RPBE//rev-vdW-DF2 gives removal of the CH3C(CH)CHC(CH2)CH3 ligand from adsorbed Ru(CH3C(CH)CHC(CH2)CH3) on Ru(10-15) to form Ru* + CH3C(CH)CHC(CH2)CH3* (remark: this method puts whole depositions too far uphill) a reaction energy with each species adsorbed separately of 0.78 eV.